crystal & space group & theory & result \\
\hline
Ni2Pt3O8 & C2/m & r2SCAN+U & average Ni Bader charge 1.35 e; average Pt Bader charge 1.60 e; average O Bader charge -0.94 e \\
K2Pt(CO3)2 & C2/m & r2SCAN & electron density-of-states effective mass 3.9 m0; effective density of states at the conduction band edge at 300 K 1.9e+20 cm⁻³; energy separation to the next conduction band 2.95 eV; hole effective mass 3.4 m0; hole density-of-states effective mass 11 m0; valence-band effective DOS at 300 K 9.6e+20 cm⁻³ \\